Simulation summary

HSE06 gives Ag2HgIrF8 [#10] a calculated bandgap of 1.8 eV.
HSE06 predicts that NaCrHf2F11 [P-1] has a calculated bandgap of 4.3 eV.
HSE06 gives BaSr11Al4O16F4 [#89] a calculated bandgap of 6.0 eV.
HSE06 predicts that Cs2Ca3F8 [#12] has a calculated bandgap of 8.1 eV.
r2SCAN+U gives BaV10O17 [C2/c] a calculated bandgap of 0.8 eV.
r2SCAN+U+rVV10 gives CuRhF5 [#15] a calculated bandgap of 1.1 eV.
r2SCAN gives Sr3PdP4 [#71] a calculated bandgap of 0.0 eV.
HSE06 gives pyrochlore dysprosium ruthenate (remark: 4f levels left out) a calculated bandgap of 1.6 eV.